First-principles data

Within r²SCAN-D4/SMD//B3LYP-D4, the aqueous cleavage of the Si-O bond of Si(CH3)3-OSiH3 (a cluster model of a low-k organosilicate) by OH⁻ (3 further explicit waters, etchant at 1 mol/L, associative path) (remark: this method missed its lab check) is found to have a Gibbs energy barrier at 25 °C (largest rise from the reactants or any minimum reached first) of 70.6 kJ/mol and a log10 of the Eyring rate per bond in s⁻¹ (25 °C, 1 mol/L of etchant) of 0.4.
the reaction Ru(cymene)(tmm)(g) + 4 CH3CH2OH(g) → Ru(s) + 4 CH3CHO(g) + 7 C2H4(g) (cymene: p-cymene, tmm: trimethylenemethane) was studied in CCSD(T) with measured sublimation enthalpies, where its reaction enthalpy at 298 K equals 5.08 eV.
An oxygen divacancy (V$_{O}$–V$_{O}$) in hexagonal lanthanum oxide (P-3m1) (charge -3, spin 3/2, on the O site with 4 La at a mean 2.39 Å and the O site with 4 La at a mean 2.39 Å, about C2h symmetry, nucleus: O with 4 La at 2.35 to 2.45 Å, 4.59 Å from the atom with the most spin, mean of 2 alike) was studied in PBEsol on HSE06 geometries (remark: the ground state is unsure), where its isotropic ¹⁷O hyperfine coupling a equals -0.22 MHz, its axial ¹⁷O hyperfine coupling b (A∥ = a + 2b) equals -0.66 MHz and its net spin on the atom (in its Voronoi cell) equals 0.035 electrons.
Within ωB97M-V//ωB97X-D3(BJ), the gas-phase dissociation CH3CO⁻ → CMe + O⁻ (parent molecule: acetyl radical) (remark: not checked against measurements) is found to have a dissociation energy at 0 K of 6.71 eV.